DFT (r2SCAN) gives Nb1 Si4 V3 Y4 (I-42m, tetragonal) (with the lattice vectors of Sc4NbV3Si4) a mean distance to the nearest neighbour of 2.596 Å and a mean distance from the Y site to its 5 nearest neighbours of 2.842 Å.